Computed values

r²SCAN+rVV10 gives a single Ru adatom on the Cu(100) surface alloy with 25 at.% Ag in the outermost layer (remark: the added element's arrangement is assumed) a shortest distance to an Cu atom at the transition state of the lowest-barrier hop of 2.30 Å, a vertical distance above the clean surface's outermost atom at the saddle of the minimum-barrier hop of 1.53 Å, a QTAIM (Bader) charge at the saddle point of the lowest-barrier hop of 0.07 e and an unsigned Hirshfeld spin moment of the adatom in the transition state for the easiest hop of 2.62 Bohr magnetons.
r²SCAN+rVV10 predicts that H2 adsorbed on a-TiO₂ substrate with 4.1 OH per nm² after the Ru(PhEt)(Et-chd) precursor has reacted with a surface O-H group to give bound O-Ru(PhEt)(Et-chd·H) (supercell area of 1.46 nm²) (remark: not checked against measurements; one patch of a glass that a learned potential made; the precursor's own reaction is doubtful) has an energy of molecular adsorption, with negative values meaning bound of -0.09 eV.
HSE06 (relaxed in HSE06) gives O interstitial in amorphous In₂O₃ (peroxide dumbbell when relaxed at charge 0, O–In bonds of 2.13/2.32 Å at one end and 2.18/2.20/2.47 Å at the other) (remark: a learned potential made the glass; not checked against measurements, and a related check on crystals missed; one site in one model) a charge-state transition level (0/−) under the CBM of 1.12 eV, a charge-state transition level (−/2−) under the CBM of 0.89 eV, a charge-state transition level (0/2−) referenced to the VBM of 1.04 eV, a charge-state transition level (0/−) referenced to the VBM of 0.92 eV and a charge-state transition level (−/2−) referenced to the VBM of 1.15 eV.
HSE06 gives a vacancy of Si in HfSiO4 (I41/amd) (net spin 2 μB at charge 0 and 1 μB at charge -1) (remark: the same atoms are lower as another defect) a charge-state transition level (0/−) referenced to the VBM of 2.30 eV and a charge-state transition level (0/−) under the CBM of 4.94 eV.
r²SCAN+rVV10 predicts that the reaction O-H* + SiH2(NHtBu)2 → O-SiH(NHtBu)2* + H2 (first ligand exchange) on a-SiO₂ surface with an areal OH density of 4.1 × 10¹⁴ cm⁻² (simulation cell of area 1.45 nm²) (remark: one patch of a glass that a learned potential made) has a H-H distance at the transition state (a bond that the reaction forms) of 1.17 Å, a TS bond length of the new Si-O bond of 1.90 Å, a saddle-point distance R(O···H) of the bond broken in the reaction of 1.11 Å, a saddle-point distance R(Si···H) of the bond broken in the reaction of 1.68 Å and a lower bound for the imaginary frequency ν‡ at the saddle point of 998 1/cm.
r²SCAN gives Ga on the Si site (Ga_Si) in beta-silicon nitride (most favourable atomic arrangement for each defect charge) (remark: the supercell may bias an open shell's anisotropy; not checked against measurements) a rate of change of formation energy with (001) in-plane biaxial tensile strain at charge 0 of -207 meV/%, a strain derivative of the defect formation energy for uniaxial stress along [100] (tensile strain positive), charge state 0, minimum over defect orientations of -75 meV/% and a maximum ∂E_form/∂ε over orientations, uniaxial tension along [100] with lateral relaxation, charge state 0 of -34 meV/%.
HSE06 on r²SCAN geometries gives an O atom (bonded to 2 In, 1 Ga and 1 Zn; 2.81 Å from the defect) at an O vacancy holding one H (charge -1; as H on metal; the missing O was bonded to 1 In, 2 Ga and 1 Zn; nearest metals Ga at 1.3 Å, In at 1.7 Å, Zn at 2.7 Å, Ga at 3.1 Å and Zn at 3.3 Å) in amorphous In-Ga-Zn-O (In:Ga:Zn = 2:1:3) (remark: such values missed their lab check; a learned potential made the glass; metals trap two of the electrons, and in HSE06 such forms are almost never as stable as charge +1) a nuclear quadrupole coupling constant C_Q of ¹⁷O of 2.72 MHz.
PBEsol predicts that Nb/Nb(2 ML)/Mo(110) (single adatom, pseudomorphic film) (remark: not checked against measurements; functionals disagree on its spin; the added element's arrangement is assumed) has a minimum activation energy for surface diffusion by hopping of 0.189 eV.
transition-state theory on ωB97M-V//r²SCAN+rVV10 predicts that the reaction [C2H3O2]* + MoO2Br2 → Br* + [C2H3O2]MoO2Br* at a full inhibitor layer of acetic acid (bound by AcOH + OH* → C2H3O2* + H2O; 5.4 per nm²) on amorphous Al2O3 with 7.2 OH per nm² (1.11 nm² cell, gas at 10 Pa) (remark: not checked against measurements; a chelated product may be lower; from a constrained structure, not a true saddle; includes a rearrangement of the surface; one patch of a glass that a learned potential made; other bonds change too; the product can fall back, so it assumes a further step that takes 1 s; the reference layer relaxed to a lower form; the slab has a lower form; with estimated vibrations) has a log10(net TOF / s⁻¹) at 250 °C, without competing reactions of -15.7, a log10(net TOF / s⁻¹) at 400 °C, without competing reactions of -15.3 and a log10(net TOF / s⁻¹) at 550 °C, without competing reactions of -15.0.
r²SCAN-D4//ωB97X-D3(BJ) gives the gas-phase dissociative electron attachment e⁻ + Co(C2Me2)(CO)(NO) → Co(C2Me2)(CO)⁻ + NO (C2Me2: 2-butyne) (remark: not checked against measurements; a ground state's spin is unsure) a minimum energy thermochemically required for the reaction at 0 K of 1.81 eV.
r²SCAN ΔSCF on r²SCAN+rVV10 geometries gives a Cl atom (in AlCl2; bonded to Al, and to Ni of the surface) of reacted AlMeCl2 (split into AlCl2 (on Ni and Si) and CH3 (on Si)) on bare, unpassivated NiSi(010) (space group No. 62, Pnma setting, b shortest) (coverage 0.89 × 10¹⁴ cm⁻²) (remark: not checked against measurements; the thin slab distorts; the surface is metastable, as it has a lower form; other products may be lower) a core-level Cl 2p3/2 binding-energy shift (relative to Cl bonded to Al in gaseous AlMeCl2, after adding the adsorbate-free surface's work function) of -2.65 eV, an initial-state part of the Cl 2p3/2 shift (relative to Cl bonded to Al in gaseous AlMeCl2, after adding the adsorbate-free surface's work function) of 0.08 eV and a final-state (screening) part of the Cl 2p3/2 shift (relative to Cl bonded to Al in gaseous AlMeCl2, after adding the adsorbate-free surface's work function) of -2.73 eV.
rev-vdW-DF2 gives an ordered monolayer of the sulfonic acid C8H18O3S (R-SO3H → RSO3* + H*, R = octyl, H* on a surface anion) on clean monoclinic HfO₂(1̄11) (molecules packed at 2.29 per nm², 1 to a cell) (remark: this kind of calculation missed its lab check; such tilts were far too large) an inclination of the molecular tails to the surface normal of 68 degrees.